PBEsol on r²SCAN+rVV10 geometries gives a freestanding (001)-oriented rutile TiO2 (P42/mnm) film 10 cation layers thick (2×2 cell, with 2 H2O taken up on each face per 84 Å² cell) (remark: not checked against measurements; these methods wrongly put other TiO2 phases below rutile) a total energy referenced to the bulk P42/mnm rutile phase and isolated H2O molecules (T = 0 K) of 218.3 meV per cation.